At the GGA-PBEsol level, Sr2Sn2Bi in Cmmm, orthorhombic shows an atomic volume of 32 Å^3/atom.